monoclinic InGa3P2Sb2 (Pm, monoclinic) (-4.5% strain along the [100] axis, no transverse cell relaxation) was studied in DFT (r2SCAN), where its mean density of states in a window of roughly ±0.2 eV centred on E_F equals 0.035 states/eV per atom, its ΔE vs. the undeformed cell equals 23.11 meV per atom and its uniaxial stress (tension positive) equals -6.706 GPa.

Within SCAN, monoclinic NiAl7 (C2/m, monoclinic) is found to have a mean density of states in a window of roughly ±0.2 eV centred on E_F of 0.365 states/eV per atom.

Within MS-PBEl, Ti4RuPd (P4/mmm) (-1% biaxial strain in the (001) plane) (remark: doubtful: the average over energy may be far from the value at the Fermi level itself, and can even change the other way) is found to have a mean density of states in a window of roughly ±0.2 eV centred on E_F of 0.684 states/eV per atom.

cubic TaCr2Mn (F-43m, cubic) ((111)-plane biaxial strain: +1.2%) was studied in DFT (r2SCAN), where its mean density of states in a window of roughly ±0.2 eV centred on E_F equals 0.502 states/eV per atom, its average Fermi velocity equals 2.524 10⁵ m/s, its ΔE vs. the undeformed cell equals 3.979 meV per atom and its average in-plane stress (tensile positive) equals 4.170 GPa.